First-principles data

r²SCAN run on trigonal NaCsPH (11-20) surface (P3m1), 5.1 Å thin film finished: ionization potential = 1.90 eV